First-principles data

r2SCAN+rVV10 gives B3-type ZnO with cation-site occupancies of 8.33% Li and 8.33% Sc (zero external stress, random alloy modelled by one Zn40Li4Sc4O48 SQS) an effective coordination number of zinc of 4.0, an average length of bonds to Zn of 1.965 angstrom, an effective coordination number of scandium of 4.0, an average length of bonds to Sc of 1.981 angstrom, an effective coordination number of lithium of 3.9 and an average length of bonds to Li of 1.962 angstrom.

r2SCAN+rVV10 gives cation-deficient rocksalt Zn0.67Mg0.33O with 8.33% In and 4.17% compensating vacancies on the cation sublattice (zero external stress, random alloy modelled by one Zn26Mg16In4O48 SQS) an effective coordination number of zinc of 5.8, an average length of bonds to Zn of 2.125 angstrom, an effective coordination number of magnesium of 5.9, an average length of bonds to Mg of 2.109 angstrom, an effective coordination number of indium of 5.9 and an average length of bonds to In of 2.159 angstrom.

r2SCAN+rVV10 gives (Zn, Zr) co-doped layered hexagonal Al0.75Sc0.25N with 4.17% Zn and 4.17% Zr on the cation sites, layers held flat (zero external stress, random alloy modelled by one Al32Sc12Zr2Zn2N48 SQS) an effective coordination number of zinc of 4.4, an average length of bonds to Zn of 2.098 angstrom, an effective coordination number of nitrogen of 4.5 and an average length of bonds to N of 2.007 angstrom.

r2SCAN+rVV10 predicts that a (001)-stacked superlattice of MgO and ZnO, both in the sodium chloride structure (I4/mmm phase, 2/1 cation-layer periodicity, no external stress) (remark: not checked against measurements) has a Zn effective coordination number of 6, a maximum displacement of zinc atoms from their ideal sites of 0.00 angstrom and a maximum displacement of oxygen atoms from their ideal sites of 0.02 angstrom.

r2SCAN+rVV10 gives layered hexagonal (held flat) ZnS with Ca on 16.7% of the cation sites (stress-free, one quasi-random Zn40Ca8S48 cell) an effective coordination number of zinc of 3.5, an average length of bonds to Zn of 2.332 angstrom, an effective coordination number of calcium of 4.8, an average length of bonds to Ca of 2.693 angstrom, an effective coordination number of sulfur of 3.5 and an average length of bonds to S of 2.368 angstrom.

r2SCAN+rVV10 predicts that B3-type ZnO with cation-site occupancies of 8.33% Li and 8.33% Y (zero external stress, random alloy modelled by one Zn40Li4Y4O48 SQS) has an effective coordination number of zinc of 4.0, an average length of bonds to Zn of 1.967 angstrom, an effective coordination number of yttrium of 4.0, an average length of bonds to Y of 2.134 angstrom, an effective coordination number of lithium of 3.9 and an average length of bonds to Li of 1.968 angstrom.

r2SCAN+rVV10 predicts that Hf0.5Zr0.5O2, tetragonal, S.G. P42/nmc, cation sites 6.25% Zn and 6.25% W (zero external stress, random alloy modelled by one Hf14Zr14Zn2W2O64 SQS) has an effective coordination number of zinc of 4.2, an average length of bonds to Zn of 2.014 angstrom, an effective coordination number of hafnium of 6.2, an average length of bonds to Hf of 2.120 angstrom, an effective coordination number of zirconium of 6.3 and an average length of bonds to Zr of 2.133 angstrom.